Simulation summary

Compound  Space group  System  Functional  Remark  A(⁹¹Zr) principal value (smallest in magnitude) [MHz]  ⁹¹Zr principal hyperfine coupling constant of intermediate magnitude [MHz]  Zirconium-91 principal hyperfine coupling (largest in magnitude) [MHz]
wurtzite AlN  P63mc  Sc on Al's site next to Zr on Al's site, charge -1, spin 1, about Cs symmetry, nucleus: Zr with 5 N at 2.09 to 2.71 Å, part of the defect and with the most spin  HSE06  hardly checked against measurements for such a metal; much of the isotropic part may be the PAW potential's error; the isotropic part is numerically unsure by about 3 MHz; the orbital term is left out, and may be large; the isotropic part lacks core polarization  6.55  27.0  27.3
monoclinic ZrO$_{2}$  P2$_{1}$/c  titanium dopant on a zirconium site (Ti$_{Zr}$), charge -1, spin 1/2, about C1 symmetry, nucleus: Zr with 7 O at 2.06 to 2.29 Å, 3.43 Å from the atom with the most spin  HSE06  hardly checked against measurements for such a metal; the isotropic part is numerically unsure by about 3 MHz; the isotropic part lacks core polarization  -3.71  -4.18  -4.80
HfZrO4  Pc  Al on Hf's site next to interstitial H, polar orthorhombic phase, Hf and Zr in alternate (001) planes, charge -1, spin 1/2, about C1 symmetry, nucleus: Zr with 7 O at 2.04 to 2.31 Å, 3.55 Å from the atom with the most spin  HSE06  hardly checked against measurements for such a metal; this charge is never the stable one; much of the isotropic part may be the PAW potential's error; the isotropic part is numerically unsure by about 3 MHz; the orbital term is left out, and may be large; the isotropic part lacks core polarization  -6.50  -7.79  -8.44
monoclinic HfO$_{2}$  -  zirconium dopant on a hafnium site paired with a zirconium dopant on a hafnium site (Zr$_{Hf}$–Zr$_{Hf}$), charge -1, spin 1/2, about C1 symmetry, nucleus: Zr with 7 O at 2.09 to 2.30 Å, part of the defect and with the most spin  HSE06  hardly checked against measurements for such a metal; much of the isotropic part may be the PAW potential's error; the isotropic part is numerically unsure by about 3 MHz; the orbital term is left out, and may be large; the isotropic part lacks core polarization  40.2  65.4  78.3